Calculated properties

[DFT-r2SCAN] GaRh5Sc2 [Pbam, No. 55]: mean Bader basin volume (Sc) = 9.3 Å³, mean Bader basin volume (Rh) = 17.5 Å³, mean Bader basin volume (Ga) = 12.5 Å³
[DFT-r2SCAN] Ag2NiTi2S6 [P-31m]: mean Bader basin volume (Ag) = 18.2 Å³, mean Bader basin volume (Ni) = 10.2 Å³, mean Bader basin volume (Ti) = 8.8 Å³, mean Bader basin volume (S) = 23.1 Å³
[DFT-r2SCAN] InTi2HfN [P4/mmm, No. 123]: mean Bader basin volume (Hf) = 15.4 Å³, mean Bader basin volume (Ti) = 12.1 Å³, mean Bader basin volume (In) = 26.9 Å³, mean Bader basin volume (N) = 12.1 Å³
[DFT-r2SCAN] CuLaCaGe3 [Fmmm, No. 69]: mean Bader basin volume (Ca) = 14.6 Å³, mean Bader basin volume (La) = 23.2 Å³, mean Bader basin volume (Cu) = 19.1 Å³, mean Bader basin volume (Ge) = 25.1 Å³
[r2SCAN+rVV10] AuKCsP [P21/m, No. 11]: mean Bader basin volume (Cs) = 35.9 Å³, mean Bader basin volume (K) = 22.4 Å³, mean Bader basin volume (Au) = 29.6 Å³, mean Bader basin volume (P) = 34.9 Å³
[r2SCAN+U] SrFeTiP3O12 [R3c, No. 161]: mean Bader basin volume (Sr) = 18.8 Å³, mean Bader basin volume (Fe) = 7.3 Å³, mean Bader basin volume (Ti) = 6.8 Å³, mean Bader basin volume (P) = 2.8 Å³, mean Bader basin volume (O) = 16.0 Å³
[DFT-r2SCAN] LaMg3Zn [P21/m]: mean Bader basin volume (La) = 28.1 Å³, mean Bader basin volume (Mg) = 18.8 Å³, mean Bader basin volume (Zn) = 38.9 Å³
[DFT-r2SCAN] PaScNa2S4 [P2/m, No. 10]: mean Bader basin volume (Na) = 9.1 Å³, mean Bader basin volume (Sc) = 10.8 Å³, mean Bader basin volume (Pa) = 20.5 Å³, mean Bader basin volume (S) = 30.8 Å³
[r2SCAN+U] V2O2F3 [Cc, No. 9]: mean Bader basin volume (V) = 7.4 Å³, mean Bader basin volume (O) = 12.9 Å³, mean Bader basin volume (F) = 13.5 Å³
[DFT-r2SCAN] Zn2NaBO4 [I-42m, No. 121]: mean Bader basin volume (Na) = 7.5 Å³, mean Bader basin volume (Zn) = 10.3 Å³, mean Bader basin volume (B) = 1.2 Å³, mean Bader basin volume (O) = 12.6 Å³
[DFT-r2SCAN] In4Au3Ba2Ge [P-4m2, No. 115]: mean Bader basin volume (Ba) = 27.7 Å³, mean Bader basin volume (Au) = 29.9 Å³, mean Bader basin volume (In) = 23.2 Å³, mean Bader basin volume (Ge) = 25.9 Å³
[DFT-r2SCAN] alpha-Ca(BH4)2 [Fddd]: mean Bader basin volume (Ca) = 12.9 Å³, mean Bader basin volume (B) = 3.7 Å³, mean Bader basin volume (H) = 10.1 Å³
[DFT-r2SCAN] OsSi [Pm-3m]: mean Bader basin volume (Os) = 16.8 Å³, mean Bader basin volume (Si) = 8.5 Å³
[DFT-r2SCAN] Sn2Cu3Ca [C2/m, No. 12]: mean Bader basin volume (Ca) = 15.5 Å³, mean Bader basin volume (Cu) = 15.6 Å³, mean Bader basin volume (Sn) = 28.8 Å³
[DFT-r2SCAN] Ca2NiSi2 [C2/m]: mean Bader basin volume (Ca) = 14.2 Å³, mean Bader basin volume (Ni) = 18.8 Å³, mean Bader basin volume (Si) = 26.7 Å³
[DFT-r2SCAN] Al9Ru2Y3 [Immm, No. 71]: mean Bader basin volume (Y) = 15.8 Å³, mean Bader basin volume (Ru) = 29.4 Å³, mean Bader basin volume (Al) = 16.6 Å³